compound & space group & case & functional & a-axis length [angstrom] & lattice parameter b [angstrom] & c [angstrom] & mass density [g/cm^3] & ⟨d$_{NN}$⟩ [angstrom] & shortest Mg–neighbor distance in the first coordination shell [angstrom] \\
\hline
SnCd$_{2}$MgO$_{4}$ & Amm2 & -1% uniaxial strain along [010] & r2SCAN+D3(BJ) & 3.728 & 6.824 & 9.282 & 6.074 & 2.046 & 1.941 \\